optB88-vdW predicts that Sn4HfS4Se6 in P3m1 has an enthalpy of formation of -0.61 eV/atom.
MACE-MPA-0 (machine-learned potential) predicts that intermetallic BaAgSn in P63/mmc has an enthalpy of formation of -0.48 eV/atom.
DFT (LDA) predicts that Ga3PAs2 in Pmm2 (remark: doubtful: it includes the strain energy of another functional's geometry) has an enthalpy of formation of -0.35 eV/atom.
RPA@PBEsol gives intermetallic Hf2Mo in I4/mmm (remark: doubtful: it includes the strain energy of another functional's geometry) an enthalpy of formation of 0.02 eV/atom.
DFT-r2SCAN predicts that WRu2VC4 in Pmm2 has an enthalpy of formation of 0.01 eV/atom.
DFT-r2SCAN predicts that ZnY2GeO6 in R-3 has an enthalpy of formation of -2.79 eV/atom.
r2SCAN+SOC predicts that CsZnTlCl4 (cesium zinc thallium chloride) in I4mm has an enthalpy of formation of -1.56 eV/atom.
DFT-r2SCAN predicts that Zr4CN3 in Pm has an enthalpy of formation of -1.39 eV/atom.
DFT-HSE06 gives BaNa2HfSe3S in Cm (remark: doubtful: it includes the strain energy of another functional's geometry) an enthalpy of formation of -1.61 eV/atom.
WC gives Hf3VN4 (hafnium vanadium nitride) in Pmm2 (remark: doubtful: it includes the strain energy of another functional's geometry) an enthalpy of formation of -1.59 eV/atom.
MS1 predicts that BaCaRh2Ge2 in P4mm (remark: doubtful: it includes the strain energy of another functional's geometry) has an enthalpy of formation of -0.76 eV/atom.
SevenNet-l3i5 (machine-learned potential) gives CdIrF6 (cadmium iridium fluoride) in R-3 an enthalpy of formation of -1.79 eV/atom.
DFT-HSE06 gives A15 V3Sb in Pm-3n an enthalpy of formation of -0.37 eV/atom.
DFT-r2SCAN gives Mg3ZnS4 (magnesium zinc sulfide) in Cmmm an enthalpy of formation of -1.42 eV/atom.
BEEF-vdW predicts that intermetallic La2AuCu in Fm-3m has an enthalpy of formation of -0.48 eV/atom.
DFT-PBEsol predicts that Mg3CdO4 in Pmmm has an enthalpy of formation of -2.31 eV/atom.
DFT-r2SCAN predicts that intermetallic YIr2Sn in I4/mmm has an enthalpy of formation of -0.58 eV/atom.
DFT-HSE06 gives intermetallic CaTi2Ga4 in I4/mmm (remark: doubtful: it includes the strain energy of another functional's geometry) an enthalpy of formation of -0.46 eV/atom.
DFT (LDA) gives Mn5Co in P-62m (remark: doubtful: it includes the strain energy of another functional's geometry) an enthalpy of formation of -0.07 eV/atom.
WC predicts that Zn5CdS4Te2 in Cm (remark: doubtful: it includes the strain energy of another functional's geometry) has an enthalpy of formation of -0.58 eV/atom.
DFT-HSE06 predicts that MoNi2P2 (molybdenum nickel phosphide) in P-3m1 has an enthalpy of formation of -0.48 eV/atom.
rVV10 predicts that Ti4ZnAlN2 (titanium zinc aluminum nitride) in P-6m2 has an enthalpy of formation of -1.12 eV/atom.
OFR2 gives intermetallic Zr2AgGa in P4/mmm an enthalpy of formation of -0.33 eV/atom.
rev-vdW-DF2 gives Hf2ZrSe5Te in Cm (remark: doubtful: it includes the strain energy of another functional's geometry) an enthalpy of formation of -1.26 eV/atom.